Computed values

Formula	System	Theory	Remark	Result
Ga on Hf's site near the interface of amorphous HfO2 on amorphous In3GaZn2O8	1.9 Å into the amorphous HfO2 from interface 1, at a site bonded to 8 O	HSE06	one site in one model; this method missed its lab check	A$_{iso}$(17O) of the atom with the highest spin population, q = 0 -70.6 MHz
interstitial O near the β-Ga$_2$O$_3$(-201)/a-Al$_2$O$_3$ interface	z = 3.1 Å into a-Al$_2$O$_3$ (z = 0 at interface 1), bonding neighbors: q = +2, 2 Al + 1 O, and q = -2, 3 Al	HSE06	one site in one model; its depth differs with its charge; this method missed its lab check	A$_{iso}$(17O) of the atom with the highest spin population, q = +1 -52.0 MHz
V_O–NH complex near the o-HfO$_2$(100)/a-SiO$_2$ interface	in o-HfO$_2$, 0.3 Å away from interface 1	HSE06	one site in one model; this method missed its lab check	A$_{iso}$(17O) of the atom with the highest spin population, q = +1 -66.9 MHz
O_i near the a-HfO$_2$/a-InGaZnO$_4$ interface	z = 4.5 Å into a-InGaZnO$_4$ (z = 0 at interface 2), nearest bonded atoms 2 O at q = +2, 1 In and 2 Zn at q = -2	HSE06	one site in one model; this method missed its lab check	A$_{iso}$(17O) of the atom with the highest spin population, q = +1 -49.6 MHz
interstitial O near the interface of orthorhombic Hf0.5Zr0.5O2(100) on amorphous SiO2	4.8 Å into the amorphous SiO2 from interface 1, bonded to 2 Si at charge 0, bonded to 2 Si at charge -2	HSE06	one site in one model; the defect moves or rebonds away from this site; its depth differs with its charge; this method missed its lab check	A$_{iso}$(17O) of the atom with the highest spin population, q = -1 -49.5 MHz
interstitial O near the interface of amorphous HfO2 on amorphous InGa3Zn2O8	3.1 Å into the amorphous HfO2 from interface 1, bonded to 1 Hf + 2 O at charge +2, bonded to 4 Hf at charge -2	HSE06	one site in one model; the defect moves or rebonds away from this site; this method missed its lab check	A$_{iso}$(17O) of the atom with the highest spin population, q = +1 -53.8 MHz
interstitial O atom close to the interface of amorphous HfO$_2$ with single-layer MoS$_2$	z = 3.7 Å into a-HfO$_2$ (z = 0 at interface 2), bonding neighbors: q = +1, 1 Hf + 1 O, and q = -2, 3 Hf	HSE06+D3(BJ)	one site in one model; its depth differs with its charge; this method missed its lab check	A$_{iso}$(17O) of the atom with the highest spin population, q = -1 -47.9 MHz
Ge_2O≡Ge• dangling bond with added SH, near the HfO$_2$/Ge(001) interface	0.3 Å into the germanium from its lower (001) interface with HfO$_2$ (interface 2)	HSE06	one site in one model; this method missed its lab check	A$_{iso}$(17O) of the atom with the highest spin population, q = +1 -79.8 MHz